DFT results

- Pb₃MgS₄ (R3̄m): r²SCAN+rVV10 formation energy -0.88 eV/atom
- Sb₅Te (C2/m): r²SCAN+D4 formation energy 0.02 eV/atom